Calculated properties

Task: estimate the r2SCAN meta-GGA result for Cr3RhN [Pm-3m].
Answer: magnetization M 0.00 μB per atom